Computed values

compound; system; functional; remark; result
Al0.25Ga0.75N/Si3N4 heterostructure formed on the polar surfaces of Al0.25Ga0.75N; "N vacancy (charge +3; 3.3 Å into the Al0.25Ga0.75N from the interface at the N face (000-1) of Al0.25Ga0.75N; nearest its centre are Al at 2.2 Å, Ga at 2.3 Å and Ga at 2.3 Å) in a stack"; PBEsol on HSE06 geometries; "atoms' shifts narrowly missed their lab check; one small model of the interface"; "initial-state N 1s binding-energy shift caused by the defect (one atom 3.3 Å from the defect's centre, the higher in value of 2 sorts there) 0.87 eV; initial-state Ga 2p binding-energy shift caused by the defect (one atom 3.3 Å from the defect's centre) 0.97 eV; initial-state N 1s binding-energy shift caused by the defect (one atom 3.4 Å from the defect's centre) 0.86 eV"
Si3N4 film on the Si(001) substrate; "interstitial H (charge +1; 0.9 Å into the amorphous Si3N4 from the interface; nearest its centre are H at 0.0 Å, N at 1.0 Å and N at 2.3 Å) in a stack"; PBEsol on HSE06 geometries; "atoms' shifts narrowly missed their lab check; one small model of the interface; a bond of the stack has broken"; "initial-state N 1s binding-energy shift caused by the defect (one atom 1.0 Å from the defect's centre) 0.58 eV; initial-state N 1s binding-energy shift caused by the defect (one atom 2.3 Å from the defect's centre) 0.42 eV; initial-state Si 2p binding-energy shift caused by the defect (mean over 2 atoms 2.3 Å from the defect's centre) 0.41 eV; initial-state N 1s binding-energy shift caused by the defect (one atom 2.7 Å from the defect's centre) 0.58 eV; initial-state N 1s binding-energy shift caused by the defect (one atom 2.8 Å from the defect's centre) 0.31 eV; initial-state N 1s binding-energy shift caused by the defect (one atom 2.9 Å from the defect's centre) 0.35 eV"